Computed values

Ba4Al5 in P63/mmc by r2SCAN → shear modulus 22 GPa, Young's modulus 53 GPa
VRuP2 in P21/m by r2SCAN → shear modulus 100 GPa, Young's modulus 245 GPa
Pt3SnBi2 in Cmcm by r2SCAN+rVV10 → shear modulus 36 GPa, Young's modulus 98 GPa
IrCuGe24Si32P6 in P1 by r2SCAN → shear modulus 55 GPa, Young's modulus 136 GPa
Zr2RuOs in Fm-3m by r2SCAN → shear modulus 100 GPa, Young's modulus 257 GPa
W5N6 in P63/mcm by r2SCAN+rVV10 → shear modulus 247 GPa, Young's modulus 604 GPa
NaSnO(AsO4) in C2/c by r2SCAN+rVV10 → shear modulus 43 GPa, Young's modulus 112 GPa
In15TcSe16S8 in P1 by r2SCAN+rVV10 → shear modulus 9 GPa, Young's modulus 23 GPa
FeBe3 in Pm-3m by r2SCAN → shear modulus 115 GPa, Young's modulus 276 GPa
SrMg8Ag4 in I4/mmm by r2SCAN → shear modulus 19 GPa, Young's modulus 51 GPa
MgCu6Al6 in Immm by r2SCAN → shear modulus 60 GPa, Young's modulus 155 GPa
LiAcN in P4/nmm by r2SCAN+rVV10 → shear modulus 28 GPa, Young's modulus 70 GPa
ThRu3Si2 in P6/mmm by r2SCAN → shear modulus 98 GPa, Young's modulus 255 GPa
La4Rh7Bi6 in Im-3m by r2SCAN → shear modulus 42 GPa, Young's modulus 110 GPa
ordered GaSb0.875As0.125 in F-43m by r2SCAN+rVV10 → shear modulus 36 GPa, Young's modulus 88 GPa
Ba2PtO3 in Immm by r2SCAN → shear modulus 50 GPa, Young's modulus 128 GPa
CuPS in Pnma by r2SCAN+rVV10 → shear modulus 44 GPa, Young's modulus 114 GPa
YPtSi in Pnma by r2SCAN → shear modulus 69 GPa, Young's modulus 178 GPa
Mg15Sn in P-6m2 by r2SCAN → shear modulus 19 GPa, Young's modulus 50 GPa
AgCu2AsTe4 in I-42m by r2SCAN → shear modulus 19 GPa, Young's modulus 50 GPa
Fe2Co2Al7 in I4/mmm by r2SCAN → shear modulus 115 GPa, Young's modulus 278 GPa
Zr5B6 in Cmmm by r2SCAN → shear modulus 152 GPa, Young's modulus 360 GPa
V2SnC MAX phase in P63/mmc, non-spin-polarized by r2SCAN → shear modulus 79.8 GPa, Young's modulus 203 GPa
CuGa2AsSe2 in Cm by r2SCAN → shear modulus 36 GPa, Young's modulus 91 GPa
calcite-type aluminum orthoborate by r2SCAN → shear modulus 153 GPa, Young's modulus 375 GPa
TbTi4N6 in Cmcm by r2SCAN → shear modulus 159 GPa, Young's modulus 391 GPa
Ti4NiAg in P4/mmm by r2SCAN → shear modulus 55 GPa, Young's modulus 146 GPa
Gd2HgO4 in C2/m by r2SCAN → shear modulus 49 GPa, Young's modulus 128 GPa
Pr12Ni6Cd in Im-3 by r2SCAN+rVV10 → shear modulus 19 GPa, Young's modulus 51 GPa
Mg2Ni4C in Fd-3m by r2SCAN → shear modulus 33 GPa, Young's modulus 92 GPa
La2Cu2Ag in Cmmm by LDA → shear modulus 21 GPa, Young's modulus 57 GPa
MoO(PO4) in P4/n by r2SCAN+U+rVV10 → shear modulus 56 GPa, Young's modulus 131 GPa